Simulation summary

According to hybrid DFT (HSE06), FrAm(PO4)2 (C2/m) has a theoretical bandgap of 1.4 eV.
According to DFT (r2SCAN), TiTa4Ir5 (P4/mmm) has a DOS(E_F) of 0.68 per eV per atom.
At the DFT (r2SCAN) level, ScPt2Al (Fm-3m) shows a Pt–Al nearest-neighbor distance of 2.75 Å and a Sc–Pt nearest-neighbor distance of 2.75 Å.
According to r2SCAN+rVV10, triclinic C19H15FO2 (P-1, #2) has an electron effective mass at 3° from [110] of 19 m_e.
According to r2SCAN+rVV10, monoclinic Pd3NiTe8 (C2/m, #12) has an absorption cross section per unit volume of a small sphere in water from 400 to 700 nm of 16 μm²/μm³ and an absorption cross section per unit volume of a small sphere in water from 700 to 1350 nm of 3.1 μm²/μm³.
According to hybrid DFT (HSE06), cubic BiY4Sb3 (Pm-3m, #221) has a theoretical energy gap including spin-orbit interaction of 0.00 eV.
According to DFT (r2SCAN), orthorhombic Cr2ScC2 (Fddd, #70) has a L* of 74, a CIELAB a* of 1, a b* coordinate in CIELAB colour space of 3 and a CIELAB chroma C* of 3.
At the DFT (r2SCAN) level, tetragonal Ir2RuFe (I4/mmm, #139) shows a Fe spin moment magnitude (with SOC) of 3.08 Bohr magnetons.
At the DFT (r2SCAN) level, orthorhombic IrAsSe (Pca2_1, #29) shows a hull distance of 0.0 meV atom⁻¹, an atomization energy per atom of 4.79 eV atom⁻¹, a theoretical density of 10.78 g/cm³ and a spin-orbit-corrected formation energy per atom of -0.607 eV atom⁻¹. Experiment gives IrAsSe (pyrite type, Pa-3) a density of 10.97 g/cm³ (298 K, X-ray density).
At the hybrid DFT (HSE06) level, orthorhombic AlLa2NaS5 (Cmc2_1, #36) shows a theoretical bandgap of 2.2 eV.
At the DFT (r2SCAN) level, Rh2Be7 (Cmcm) shows an absorption cross section per unit volume of a small sphere in water from 400 to 700 nm of 18 μm²/μm³ and an absorption cross section per unit volume of a small sphere in water from 700 to 1350 nm of 4.8 μm²/μm³.
According to r2SCAN+U, monoclinic AmCrLiF6 (P2_1/c, #14) has a ΔH_f of -3.4 eV atom⁻¹.
At the DFT (r2SCAN) level, BaSeF6 (R-3m) shows an average Bader volume per Ba atom of 23.3 Å^3, an average Bader volume per Se atom of 9.5 Å^3 and an average Bader volume per F atom of 14.4 Å^3.
At the r2SCAN+rVV10 shifted to the HSE06 gap level, tetragonal In2BiS4 (P4/nnc, #126) shows an ordinary refractive index at 589 nm of 2.84 and a refractive index for 589 nm light polarised parallel to the c-axis of 2.89.
According to DFT (r2SCAN), orthorhombic ZnNbZr6 (Fmmm, #69) has an elastic constant C44 of 53.3 GPa, an elastic constant C55 of 13.1 GPa and an elastic constant C66 of 56.7 GPa.
At the DFT (r2SCAN) level, borohydride sodalite (Na4Al3Si3O12BH4) shows a rate of change of the band gap with pressure of 69.6 meV/GPa, a theoretical bandgap volume deformation potential α_V of -3.90 eV, a theoretical dE_g^dir/d ln V of -3.90 eV and a B of 56.1 GPa.